Computed values

formula & symmetry & system & functional & remark & result & expt. \\
\hline
tetragonal MgGa$_2$SnN$_4$ & I$\bar{4}$2m & - & r2SCAN & - & energy of formation -0.5 eV/atom & - \\
triclinic Li$_7$TlAg$_{32}$F$_{40}$(011) surface & P1 & - & r2SCAN & - & surface energy 0.4 J/m2 & - \\
monoclinic RbSbS$_2$ & C2/c & - & r²SCAN+rVV10 & - & energy of formation -0.9 eV/atom & - \\
Nb5Ge3 & I4/mcm & - & PBEsol & - & computed band gap 0.0 eV & band gap 0 eV (a metal, no gap) \\
trigonal V$_7$S$_8$ & P3$_1$21 & - & r2SCAN & the magnetic order is undecided & net moment 0.1 μB/atom & - \\
rhombohedral Ag$_6$PtF$_{12}$ & R$\bar{3}$ & - & r2SCAN & - & density 6.28 g/cm³; energy above competing phases -3 meV/atom; cohesive energy 3.12 eV/atom; states at Fermi level 0.39 per eV per atom & - \\
SrCaAl4Te8 & P422 & carriers: holes & HSE06 with spin-orbit coupling where it matters, averaged at 300 K, over all directions & - & mean hole mass in HSE06 0.51 mₑ & - \\
Y2AgSe & Cmcm & - & r2SCAN & - & shear modulus 33 GPa; Young's modulus 86 GPa & - \\
orthorhombic TiTaNbC$_3$ & Imm2 & dilute Cu solute & r2SCAN & - & heat of solution of Cu 2.96 eV; heat of solution of Cu at saturation 2.96 eV; change of volume by one atom of Cu 8.5 Å³; excess of the heat at saturation over that from the element 0.00 eV & - \\
ScCrO3 & R-3 & - & HSE06 & - & computed least direct gap 4.79 eV; density 4.53 g/cm³; energy above competing phases 52 meV/atom & - \\
rhombohedral ScZrC & R3 & - & r2SCAN & - & shear modulus 80 GPa; Young's modulus 194 GPa & - \\
monoclinic ZrNbO$_4$ & C2/m & - & DD-r²SCANH with spin-orbit coupling & - & excess of the least direct gap over the band gap by DD-r2SCANH 0.24 eV & - \\